DFT results

## a-InGaZnO$_4$ at a low density of 4.75 g/cm³, Ga atom (with a share of the trapped electrons; neighbours O at 1.85, 1.87 and 1.92 Å; nearest metal In at 2.78 Å; 1.47 Å from the defect) at an O vacancy (charge 0; the missing O was bonded to 1 In, 1 Ga and 1 Zn; nearest metals Ga at 1.5 Å, In at 1.9 Å, Zn at 2.2 Å, Ga at 3.3 Å and Ga at 3.4 Å)
LAK ΔSCF on r2SCAN geometries results
remark: not checked against measurements; a learned potential made the glass
gallium 2p core-level binding energy minus its mean value in the film without defects: -0.84 eV

## amorphous Ga2O3, Ga atom (neighbours O at 1.85, 1.85 and 1.86 Å; H at 1.57 Å; nearest metal Ga at 3.06 Å; 1.57 Å from the defect) at an O vacancy holding one H (charge +1; as H on metal; the missing O was bonded to 4 Ga; nearest metals Ga at 1.8 Å, Ga at 2.1 Å, Ga at 2.2 Å, Ga at 2.3 Å and Ga at 3.4 Å)
LAK ΔSCF on r2SCAN geometries results
remark: not checked against measurements; a learned potential made the glass; without the cell's charged background, about 0.2 eV higher per unit of positive charge
gallium 2p core-level binding energy minus its mean value in the film without defects: -0.02 eV